DFT results

| Crystal | System | Theory | Mean length of the Sc atom's bonds to the host (in the top atomic layer (a site that bears an adatom)) [Å] | Mean length of the Sc atom's bonds to the host (in the top atomic layer (a threefold site)) [Å] | Mean length of the Sc atom's bonds to the host (in the third atomic layer) [Å] | Mean length of the Sc atom's bonds to the host (in the fifth atomic layer) [Å] |
|---|---|---|---|---|---|---|
| clean AlN(0001) with a 2×2 Al-adatom reconstruction | neutral Sc atom on Al's site, periodic surface cell, 1.00 nm² | r2SCAN+rVV10 | 2.27 | 2.11 | 2.06 | 2.06 |